DFT results

| crystal | case | method | remark | equilibrium trap charge state with EF at Ev of a-In₃GaZn₂O₈ [e] | equilibrium charge state at EF = EC in a-In₃GaZn₂O₈ [e] |
|---|---|---|---|---|---|
| Ge_In + H near the interface of amorphous HfO₂ on amorphous In₃GaZn₂O₈ | at a depth of 3.3 Å in amorphous In₃GaZn₂O₈ from interface 1 | TASK | one site in one model; shallow levels aren't counted; its depth differs with its charge | 2 | 0.00 |